Compound; Space group; Method; Bulk modulus B0 [GPa]
BaLaPd2Ga2; P-3m1, #164; MACE-MPA-0 (machine-learned potential); 54
BaAg4Sb2; P42/mnm; DFT (PBEsol); 68